Crystal & Symmetry & System & Method & Remark & Electron work function [eV] \\
\hline
Nb$_{2}$MoCo(110) surface & P4/mmm, No. 123 & 8.9-Å-thick slab & r²SCAN & doubtful & 4.57 \\
Ba$_{6}$Mg$_{2}$In(100) surface & Fmmm, No. 69 & 12.1-Å-thick slab & vdW-DF & - & 1.23 \\